Calculated properties

- RbGeP in Cm, #8: r2SCAN + spin-orbit coupling energy separation of the spin-split valence bands 3 meV, energy separation of the spin-split conduction bands 0.00 meV